First-principles data

compound	symmetry	case	measured	theory	result
rhombohedral ordered GeTe₀.₇₅Se₀.₂₅	R3m, #160	-	-	PET-OMAD-S (machine-learned potential)	formation energy from the elements -0.13 eV atom⁻¹
monoclinic Mg₃ZnCd₂O₆ (magnesium zinc cadmium oxide)	Pm, #6	-	-	r2SCAN	volume 13.2 Å3/atom
half-Heusler MgCuBi	F-43m	(110) surface, 11.2 Å film	-	PBE+D3(BJ)	work function Φ 4.11 eV
δ-GaSe	P63mc	sheet, 2 layers	GaSe (phase not stated): electron affinity = 3.35 eV	PBE+D3(BJ)	E_vac − E_CBM 3.98 eV